ordered Na0.5Li0.5BiF6 [R-3m, No. 166] | SevenNet-0 (machine-learned potential) | volume 18.7 Å³ per atom
VTaN2 [P-6m2, No. 187], -2% biaxial strain in the (0001) plane | r²SCAN (remark: without LO-TO splitting) | highest zone-center phonon frequency 677 cm⁻¹